Computed values

## Zn3Al5 (space group P4/mmm)
DFT (r2SCAN) results
interband ε2 (0.5 eV): 229
interband ε2 (0.75 eV): 79
interband ε2 (1 eV): 46
interband ε2 (1.25 eV): 30
interband ε2 (1.5 eV): 26
interband ε2 (2 eV): 34